- ordered Zn₀.₅Cd₀.₅GePAs (C2): AM05 (remark: doubtful: it includes the strain energy of another functional's geometry) formation energy referenced to the C2 phases of CdGePAs and ZnGePAs 9.065 meV per atom